Computed values

uncovered (111) face of CoSi2 with a terminal silicon–cobalt–silicon trilayer, intact adsorbed HfCp(NMe2)3, coverage 0.91 × 10¹⁴ cm⁻² by r²SCAN on r²SCAN+rVV10 geometries (remark: partly dissociated, with a bond stretched by over 18%) => Φ (with adsorbate) 4.17 eV
bare Cu(100), adsorbed atomic F, coverage 0.99 per nm² by r²SCAN on r²SCAN+rVV10 geometries => Φ (with adsorbate) 4.88 eV
clean (110) surface of tantalum, adsorbed product of the step AlCl3 → AlCl2* + Cl*, coverage 0.81 × 10¹⁴ cm⁻² by r²SCAN on r²SCAN+rVV10 geometries (remark: the product may have lower forms) => Φ (with adsorbate) 5.04 eV
Ru(0001) surface with a monolayer of hydrogen adsorbed at fcc hollow sites, intact adsorbed SiH3, coverage 0.99 × 10¹⁴ cm⁻² by r²SCAN on r²SCAN+rVV10 geometries (remark: a bond of the surface opens) => Φ (with adsorbate) 4.76 eV